DFT results

* bare Ru(0001) versus methylated amorphous SiO2 (a model of SiOCH), with 2.8 Si-CH3 and 1.4 OH per nm², initial uptake of bis(ethylcyclopentadienyl)ruthenium after the inhibitor methoxytrimethylsilane (100 Pa; a full layer wherever it stays), precursor at 10 Pa: transition-state theory on rev-vdW-DF2//r2SCAN+rVV10 (no better than guessing on published processes) (remark: this method missed its lab check on sticking probabilities; first steps on ideal surfaces, not a film's selectivity; one patch of a glass that a learned potential made; the limits are for a further step that takes 1 s or no time; the slab may have a lower form; this approach missed its lab check on selectivity; uptake on Ru(0001) is rough; uptake on SiOCH may be too high) lower limit of log10 of the uptake-rate ratio Ru(0001)/SiOCH at 150 °C 6.2, maximum log10 ratio of uptake rates, Ru(0001) over SiOCH, at 150 °C (upper bound) 9.2